First-principles data

With GLLB-SC, we obtain for SnS2 in I-42d a reciprocal of the direction-averaged inverse hole effective mass of 0.794 m_e.

With HSE06+D3, we obtain for trigonal SSeSn in P3m1 (4:4 superlattice) a reciprocal of the direction-averaged inverse hole effective mass of 0.528 m_e.

Calculations on rhombohedral HNbSSe in R3m (1:1 superlattice) with SCAN+rVV10 yield a reciprocal of the direction-averaged inverse hole effective mass of 0.846 m_e.

Calculations on YLuTa2S8 in P2/m (1 + 1 superlattice) with r2SCAN+D3(BJ) yield a reciprocal of the direction-averaged inverse hole effective mass of 0.650 m_e.

With mTASK, we obtain for ZnSiO3 in R3c a reciprocal of the direction-averaged inverse hole effective mass of 1.867 m_e and an optical transition energy (median) of 14.90 eV.

With DFT-r2SCAN, we obtain for cubic BiCuSr₂ in Fm3̄m (remark: doubtful: the gap is so narrow that the bands may be inverted) a reciprocal of the direction-averaged inverse hole effective mass of 0.099 m_e.

Calculations on orthorhombic KNb₂O₆Rb in Amm2 (1:1 superlattice) with DFT (LDA) (remark: doubtful) yield a reciprocal of the direction-averaged inverse hole effective mass of 1.632 m_e.

Calculations on orthorhombic BaN₄Sn₂Sr in P222₁ (2:2 superlattice) with DFT-PBEsol yield a reciprocal of the direction-averaged inverse hole effective mass of 0.957 m_e.

With MVS, we obtain for BaSbO3 in C2/m (remark: doubtful) a reciprocal of the direction-averaged inverse hole effective mass of 0.660 m_e.

With HLE17, we obtain for chalcopyrite AgInS₂ a reciprocal of the direction-averaged inverse hole effective mass of 0.593 m_e.

Calculations on tetragonal BaBiHMg in P4/nmm with DFT-PBEsol yield a reciprocal of the direction-averaged inverse hole effective mass of 0.223 m_e.

With TPSS, we obtain for hexagonal BaKSb in P6₃/mmc a reciprocal of the direction-averaged inverse hole effective mass of 0.179 m_e.

Calculations on cubic CsKN₄V₂ in F4̄3m with DFT-r2SCAN (remark: doubtful) yield a reciprocal of the direction-averaged inverse hole effective mass of 0.286 m_e.

With DFT-PBEsol, we obtain for tetragonal BiCdHSr in P4/nmm a reciprocal of the direction-averaged inverse hole effective mass of 0.157 m_e and an optical transition energy (median) of 2.670 eV.

Calculations on monoclinic AsCsNaPZn₂ in Pm (2:2 superlattice) with mTASK yield a reciprocal of the direction-averaged inverse hole effective mass of 0.496 m_e.

Calculations on AgPO2 in Pm with r2SCAN+D3(BJ) yield a reciprocal of the direction-averaged inverse hole effective mass of 0.463 m_e.

With TASK, we obtain for orthorhombic ordered Sc₀.₅Al₀.₅N in Pmc2₁ a reciprocal of the direction-averaged inverse hole effective mass of 0.487 m_e.

With DFT-PBEsol, we obtain for tetragonal AlBr₄Cu in I4̄ (remark: doubtful) a reciprocal of the direction-averaged inverse hole effective mass of 3.231 m_e.

With vdW-DF2, we obtain for MgYCuP2 in P3m1 a reciprocal of the direction-averaged inverse hole effective mass of 0.284 m_e.

Calculations on monoclinic BrClILa in Pm (3:3 superlattice) with revTPSS yield a reciprocal of the direction-averaged inverse hole effective mass of 1.248 m_e.

Calculations on AlGaTe3 in Pmm2 (2 + 2 superlattice) with DFT-r2SCAN yield a reciprocal of the direction-averaged inverse hole effective mass of 0.402 m_e and an optical transition energy (median) of 4.832 eV.

With vdW-DF-C09, we obtain for hexagonal Br₂HSc in P6₃/mmc a reciprocal of the direction-averaged inverse hole effective mass of 1.412 m_e.

With TASK, we obtain for tetragonal AsGa₄P₂Sb in I4̄ a reciprocal of the direction-averaged inverse hole effective mass of 0.252 m_e.

Calculations on monoclinic AlAs₃Ga₂InP in Pm (1:1 superlattice) with TASK (remark: doubtful) yield a reciprocal of the direction-averaged inverse hole effective mass of 0.233 m_e.